formula & space group & system & experimental value & method & remark & result \\
\hline
FeV2TeO5 & Cm & - & - & rVV10 & - & formation energy -1.67 eV atom⁻¹ \\
C2OTi6 & P4_2/mnm, no. 136 & - & - & r2SCAN & - & formation energy -1.21 eV atom⁻¹ \\
O5PV & C2/c, no. 15 & - & - & PET-OMAD-S (machine-learned potential) & - & elastic Debye temperature θD 564.0 K \\
Pb2Te3 & C2/c & - & - & mTASK & - & harmonic mean of the directional hole effective masses 0.201 mₑ \\
Cl6Mo & P-31m, no. 162 & - & - & GW (G₀W₀@r2SCAN) & - & computed bandgap 2.57 eV \\
C26H12Br4FeO2S12 & C2/c, no. 15 & (001) in-plane biaxial strain of +2% & - & r2SCAN+D3(BJ) & - & total magnetic moment per atom 0.09 μB per atom \\
C5H10N2O5 & C2/c, no. 15 & at 0.5 GPa & - & HSE06+D3(BJ) & - & computed min. direct gap 6.391 eV \\
AgF2LiSn2Te2 & P-4m2, no. 115 & - & - & PBEsol & - & formation energy -1.06 eV atom⁻¹ \\
C8H8O2Te2 & P-1, no. 2 & +1% (001) biaxial strain, out-of-plane dimension fixed & - & r2SCAN+D3(BJ) & - & computed bandgap 0.36 eV \\
AuLa2LiO2Se2 & P-4m2, no. 115 & - & - & PBEsol & doubtful & εs 21.9 \\
wurtzite AsGa & - & +3% (11-20) biaxial strain, out-of-plane dimension fixed & unstrained AsGa (F-43m): hole mass = 0.5 m_e (298 K) & TASK & - & harmonic mean of the directional hole effective masses 0.135 mₑ \\
NaGaCl3Br & P1 & - & - & PBEsol & - & polycrystalline transverse sound velocity 1.047 km/s; elastic Debye temperature θD 112.5 K \\